{"formula": "AlMgRbH6", "sg": "Imma", "xc": "r2SCAN", "average volume of rubidium atoms by Bader partitioning [Å³]": 27.6, "average volume of magnesium atoms by Bader partitioning [Å³]": 5.8, "average volume of aluminum atoms by Bader partitioning [Å³]": 4.5, "average volume of hydrogen atoms by Bader partitioning [Å³]": 11.9}
{"formula": "Pr3NaGe4O13", "sg": "P-1", "xc": "r2SCAN", "average volume of sodium atoms by Bader partitioning [Å³]": 8.5, "average volume of praseodymium atoms by Bader partitioning [Å³]": 17.0, "average volume of germanium atoms by Bader partitioning [Å³]": 7.8, "average volume of oxygen atoms by Bader partitioning [Å³]": 14.8}
{"formula": "Rh2TaYSb2", "sg": "Pmn2_1", "xc": "r2SCAN", "average volume of yttrium atoms by Bader partitioning [Å³]": 15.2, "average volume of tantalum atoms by Bader partitioning [Å³]": 15.9, "average volume of rhodium atoms by Bader partitioning [Å³]": 21.6, "average volume of antimony atoms by Bader partitioning [Å³]": 26.3}
{"formula": "CsIn2VCl6", "sg": "P21/c", "xc": "r²SCAN+U+rVV10", "average volume of cesium atoms by Bader partitioning [Å³]": 38.9, "average volume of indium atoms by Bader partitioning [Å³]": 31.0, "average volume of vanadium atoms by Bader partitioning [Å³]": 9.5, "average volume of chlorine atoms by Bader partitioning [Å³]": 29.4}